Calculated properties

monoclinic RuNi3Si4 (Pm, #6) (biaxially strained by -0.5% in the (001) plane) was studied in CHGNet 0.3.0 (machine-learned potential), where its E_strain equals 0.201 meV/atom and its average of the two in-plane principal stresses (tension taken as positive) equals -0.428 GPa. monoclinic BaNaAgSnSe4 (C2, #5) was studied in PBE, where its calculated E_g (direct) equals 1.071 eV. Within PBEsol, rhombohedral InGa2AlSe6 (R3, #146) (ε_biax = +1.6% in the (0001) plane, all other strains zero) is found to have a calculated electronic band gap of 0.00 eV. orthorhombic Mn2AlC2 (Cmmm, #65) (with the lattice vectors of Mn2AlB2) was studied in PBE, where its electronic DOS in a window of about ±0.2 eV centered on the Fermi energy equals 0.435 states/eV per atom and its maximum spin magnetic moment on a single atom equals 1.438 μ_B. Within PBE, InCuOTe (Pmm2) is found to have an electronic DOS in a window of about ±0.2 eV centered on the Fermi energy of 0.341 states/eV per atom and an average Fermi velocity of 3.938 10⁵ m/s. monoclinic ZrGeSiO6 (P2, #3) was studied in PBE, where its formation energy equals -2.39 eV per atom. trigonal Se (P3221) (+1% biaxial strain in the (0001) plane) was studied in PET-MAD-S 1.6+D3(BJ) (machine-learned potential) (remark: doubtful: it relaxed to a cell whose proportions differ from the given one's by over 8%), where its E_strain equals 0.279 meV/atom and its average of the two in-plane principal stresses (tension taken as positive) equals 0.155 GPa. Measurements on unstrained ZrO2 (tetragonal, P42/nmc) find a static permittivity of 26 (ceramic, 298 K, at 100 kHz). ZrO2 (P42/nmc) (+1.6% uniaxial strain along [100], other dimensions held) was studied in PBEsol, where its ε_s equals 82.1.